Simulation summary

W3MoTe2Se6 in P-6m2, at 600 K by r²SCAN+rVV10 -> median mean free path of heat-carrying phonons 62 nm, median group velocity of heat-carrying phonons 2.5 km/s, κ-weighted median phonon relaxation time 24 ps
In$_2$MgCu$_2$S$_5$ in Cm, T = 300 K by r2SCAN -> median mean free path of heat-carrying phonons 150 nm, median group velocity of heat-carrying phonons 2.4 km/s, κ-weighted median phonon relaxation time 54 ps
monoclinic WNiO$_4$, T = 300 K by r²SCAN+U -> median mean free path of heat-carrying phonons 38 nm, median group velocity of heat-carrying phonons 2.8 km/s, κ-weighted median phonon relaxation time 12 ps
Cu2GeS3 in Cmc21, at 300 K by r2SCAN -> median mean free path of heat-carrying phonons 150 nm, median group velocity of heat-carrying phonons 2.6 km/s, κ-weighted median phonon relaxation time 51 ps
Mg2PN3 in Cmc21, at 300 K by r2SCAN -> median mean free path of heat-carrying phonons 110 nm, median group velocity of heat-carrying phonons 5.4 km/s, κ-weighted median phonon relaxation time 18 ps
Nd2WO6 in P212121, at 300 K by r2SCAN -> median mean free path of heat-carrying phonons 53 nm, median group velocity of heat-carrying phonons 2.4 km/s, κ-weighted median phonon relaxation time 17 ps
TaZrCrO$_6$ in P4$_2$nm, T = 300 K by r²SCAN+U -> median mean free path of heat-carrying phonons 53 nm, median group velocity of heat-carrying phonons 3.4 km/s, κ-weighted median phonon relaxation time 11 ps
Ba2Sb2O7 in Imma, at 600 K by r2SCAN -> median mean free path of heat-carrying phonons 3.9 nm, median group velocity of heat-carrying phonons 2.2 km/s, κ-weighted median phonon relaxation time 2.2 ps
ScFe$_2$BiO$_6$ in R3, T = 300 K by r²SCAN+U -> median mean free path of heat-carrying phonons 60 nm, median group velocity of heat-carrying phonons 3.0 km/s, κ-weighted median phonon relaxation time 21 ps
BaSb$_2$O$_6$ in P$\bar{3}$1m, T = 600 K by r2SCAN -> median mean free path of heat-carrying phonons 11 nm, median group velocity of heat-carrying phonons 2.7 km/s, κ-weighted median phonon relaxation time 5.2 ps
E-type Ho$_2$Si$_2$O$_7$ in Pnma, T = 600 K by r2SCAN -> median mean free path of heat-carrying phonons 32 nm, median group velocity of heat-carrying phonons 2.9 km/s, κ-weighted median phonon relaxation time 8.9 ps
Ga$_2$CaAs$_2$ in P6$_3$/mmc, T = 300 K by r2SCAN -> median mean free path of heat-carrying phonons 35 nm, median group velocity of heat-carrying phonons 2.3 km/s, κ-weighted median phonon relaxation time 14 ps
SnAuYS$_3$ in Pnma, T = 300 K by r2SCAN -> median mean free path of heat-carrying phonons 22 nm, median group velocity of heat-carrying phonons 1.6 km/s, κ-weighted median phonon relaxation time 13 ps
GeAs in R3m, T = 300 K by r²SCAN+rVV10 -> median mean free path of heat-carrying phonons 150 nm, median group velocity of heat-carrying phonons 2.4 km/s, κ-weighted median phonon relaxation time 54 ps
BaLaAlO4 in P212121, at 600 K by r2SCAN -> median mean free path of heat-carrying phonons 11 nm, median group velocity of heat-carrying phonons 2.5 km/s, κ-weighted median phonon relaxation time 3.3 ps
Y6Al2SiS14 in P3, at 300 K by r2SCAN -> median mean free path of heat-carrying phonons 38 nm, median group velocity of heat-carrying phonons 3.0 km/s, κ-weighted median phonon relaxation time 12 ps